First-principles data

borophosphosilicate glass with a 3:2:14 molar ratio of boron to phosphorus to silicon (model composition Si<sub>28</sub>B<sub>6</sub>P<sub>4</sub>O<sub>75</sub>), reaction P-O + NH3 → P-NH2 + H-O of one molecule with one P-O bond, at one 1.58 Å bond picked for a low transition state and for a low product, with the attacked P bonded to 4 O, and the leaving O to 1 P and 1 Si at an angle of 122° to the bond, in the product by r2SCAN+rVV10 (remark: the glass is a bond-switching model; other bonds change too) -> Bader charge on the attacked P atom 3.75 e, partial charge (Bader) on the leaving O -1.45 e, QTAIM charge of the molecule's N atom -1.66 e, AIM charge on the hydrogen atom being transferred 0.64 e